compound, space group, case, functional, remark, result
YCo2B2, I4/mmm, "averaged over orientations, single crystal with fully diffuse surfaces", RPBE + a Boltzmann size-effect model, not checked against measurements; its bulk resistivity comes from a calculation that missed its lab check, thin-film resistivity at 295 K and 5 nm thickness 28.6 μΩ·cm; thin-film resistivity at 295 K and 10 nm thickness 21.2 μΩ·cm; thin-film resistivity at 295 K and 20 nm thickness 17.2 μΩ·cm; thin-film resistivity at 295 K and 50 nm thickness 14.8 μΩ·cm
B1 yttrium monosulfide, -, "single-crystalline, specularity parameter p = 0, average over crystal orientations", r2SCAN with spin–orbit coupling + a Boltzmann size-effect model, not checked against measurements; its bulk resistivity comes from a calculation that missed its lab check, thin-film resistivity at 295 K and 5 nm thickness 33.4 μΩ·cm; thin-film resistivity at 295 K and 10 nm thickness 28.3 μΩ·cm; thin-film resistivity at 295 K and 20 nm thickness 25.9 μΩ·cm; thin-film resistivity at 295 K and 50 nm thickness 24.5 μΩ·cm
A15 Mo3Ge, Pm-3n, "(001) top surface, current along [100], single crystal with fully diffuse surfaces", r2SCAN + a Boltzmann size-effect model, not checked against measurements; its bulk resistivity comes from a calculation that missed its lab check, thin-film resistivity at 295 K and 5 nm thickness 25.1 μΩ·cm; thin-film resistivity at 295 K and 10 nm thickness 20.0 μΩ·cm; thin-film resistivity at 295 K and 20 nm thickness 17.4 μΩ·cm
purple plague (AuAl2), "Fm-3m, #225", "(110)-oriented single crystal, current in the (110) plane at 90° to [1-10], completely diffuse boundary scattering at the surfaces", r2SCAN + a Boltzmann size-effect model, not checked against measurements; its bulk resistivity comes from a calculation that missed its lab check, thin-film resistivity at 295 K and 5 nm thickness 12.9 μΩ·cm; thin-film resistivity at 295 K and 10 nm thickness 9.84 μΩ·cm; thin-film resistivity at 295 K and 20 nm thickness 8.06 μΩ·cm